1. CoSi in P213, randomly placed interstitial N atoms, 3.1 per 100 lattice sites, begun with parallel moments: PBEsol mean size of an atom's magnetic moment 0.00 μB, largest size of an atom's magnetic moment 0.00 μB